HSE06-D3(BJ)//r²SCAN+rVV10 run on hydroxylated α-cristobalite SiO₂(101) (4.9 OH/nm², single silanols), etch step (*CH2)Si(CH3)3 + HF(g) + NH3(g) → *CH3 + NH3(g) + SiF(CH3)3(g) (HF breaking the last Si-C back bond, with NH3 as the proton's relay), lateral cell size: 1.63 nm² (remark: r2SCAN+rVV10 missed its lab check on barriers; a barrierless path may exist; the saddle covers only part of the step) finished: energy barrier from the adsorbed reactants to the transition state = 2.11 eV, saddle-point energy relative to the separated-reactant asymptote = 0.55 eV, Ea,rev (from adsorbed products) = 2.64 eV